First-principles data

MnCo3Si4 [R3], (11-20) surface | r2SCAN meta-GGA | surface energy 2.06 J/m2
MnFe8 intermetallic [No. 139], (321) face | r2SCAN meta-GGA | surface energy 2.57 J/m2
CaNi5Si2 [I4/mmm], (101) surface, no spin | r2SCAN meta-GGA | surface energy 1.27 J/m2
beta-MgPd3 [Pm-3m], (111) surface | r2SCAN meta-GGA | surface energy 1.37 J/m2